DFT results

With DFT (PBEsol), we obtain for a neutral B interstitial in Ba2Pd3AgSb4 in P-4m2 (30-atom cell, from the pure elements) a formation energy E_f of 1.75 eV.

Calculations on a neutral Si vacancy in YRh2GaSi in P4/nmm (30-atom cell, from the pure elements) with r2SCAN meta-GGA yield a formation energy E_f of 3.17 eV.

With optB88-vdW, we obtain for a neutral Pt vacancy defect (4-fold site) in CuPt3Y2Ge4 in P-4m2 (30-site supercell, all Δμ = 0 relative to the elemental phases) (remark: doubtful: it includes the strain energy of another functional's geometry) a formation energy E_f of 1.41 eV.

Calculations on a neutral Pd vacancy (12-fold site) in VPd5As in P4/mmm (28-atom cell, from the pure elements) with r²SCAN+rVV10 yield a formation energy E_f of 2.16 eV.